crystal & case & theory & remark & result \\
\hline
decomposition of adsorbed AlH(CH$_3$)$_2$ to adsorbed Al(CH$_3$)$_2$ and adsorbed H on aluminum-terminated θ-CuAl$_2$(001) with 6.8 preadsorbed iodine atoms per square nanometer & slab cell with a surface area of 1.46 nm² & harmonic transition-state theory on RPBE//rev-vdW-DF2 & the surface itself rearranges; the layer rearranges into a higher form than its reference, and a lower one may exist & log10(k$_{rev}$/s⁻¹) at 300 °C, per site at unit coverages 1.0 \\
the reaction SiH2I2* → SiHI2* + H* on Si-terminated PtSi(011) (axes b < a < c) precovered with 15.8 Si per nm² & 1.58 nm² cell & harmonic transition-state theory on r2SCAN+rVV10//rev-vdW-DF2 & the same calculation in rev-vdW-DF2 missed its lab check on clean surfaces' barriers; the surface itself rearranges; the layer rearranges into a lower form than its reference; an adsorbed state may be short-lived; the search may have missed a lower arrangement of the layer & log10(k$_{rev}$/s⁻¹) at 300 °C, per site at unit coverages -1.7 \\
dissociation of adsorbed AlH(CH$_3$)$_2$ into adsorbed Al(CH$_3$)$_2$ and H on Al/Sc-terminated Al$_3$Sc(111) with 5.2 preadsorbed I atoms per nm² & slab cell with a surface area of 1.16 nm² & harmonic transition-state theory on RPBE//rev-vdW-DF2 & the layer rearranges into a higher form than its reference, and a lower one may exist & log10(k$_{rev}$/s⁻¹) at 300 °C, per site at unit coverages 10.7 \\
SiH$_3$Cl(ad) → SiH$_3$(ad) + Cl(ad) on NiSi(111) (Ni/Si-terminated) with dmap precoverage 1.9 nm⁻² & 1.54 nm² cell, dmap: 1-dimethylamino-2-propoxide & harmonic transition-state theory on RPBE//rev-vdW-DF2 & the layer has a lower arrangement that the search missed; the barrier may be too low, as DFT didn't follow the whole path & log10(k$_{rev}$/s⁻¹) at 300 °C, per site at unit coverages 1.9; common logarithm of the reaction probability per surface collision from the gas phase at 300 °C, layer blocking not included -10.0 \\
splitting of Mo(C$_6$H$_6$)$_2$* into co-products Mo(C$_6$H$_6$)* and C$_6$H$_6$* on the (110) face of molybdenum & - & harmonic transition-state theory on rev-vdW-DF2 & this method missed its lab check on barriers; an adsorbate's ring lies on the surface, and has nearly left its metal; the path may rise further; only an estimate, as no saddle converged & log10(k$_{rev}$/s⁻¹) at 300 °C, per site at unit coverages -18.0 \\
Si$_2$H$_6$(ads) → SiH$_3$SiH$_2$(ads) + H(ads) on MoSi$_2$(112) (tetragonal, Si termination, O precoverage 7.3 nm⁻²) & slab cell with a surface area of 1.24 nm² & harmonic transition-state theory on RPBE//rev-vdW-DF2 & the surface itself rearranges; the layer rearranges into a lower form than its reference; counts from the reactant's rearranged layer; may include a further rebuilding of the surface; a lower path may have been missed & log10(k$_{rev}$/s⁻¹) at 300 °C, per site at unit coverages 6.4 \\
reaction Pt(CH3)3(Cp)* → Pt(cyclo[CCHCHCHCH])(CH3)3* + H* on Pt(111) & - & harmonic transition-state theory on RPBE//rev-vdW-DF2 & an adsorbate's ring lies on the surface, and has nearly left its metal; a pose with a barely broken bond is lower; the barrier may be too low, as DFT didn't follow the whole path & log10(k$_{rev}$/s⁻¹) at 300 °C, per site at unit coverages 2.9 \\
reaction Si2H6* + F* → SiH3SiH2* + HF* on Si-terminated IrSi(011) (axes b < a < c) precovered with 5.1 F per nm² & slab cell with a surface area of 1.57 nm² & harmonic transition-state theory on optB88-vdW//rev-vdW-DF2 & the same calculation in rev-vdW-DF2 missed its lab check on clean surfaces' barriers; a bond is so stretched that an adsorbate may be little more than its pieces; the barrier may be too high, as the path starts above the reactants' lowest state; the saddle has no imaginary mode on a rigid slab; DFT didn't follow the whole path & log10(k$_{rev}$/s⁻¹) at 300 °C, per site at unit coverages -3.0 \\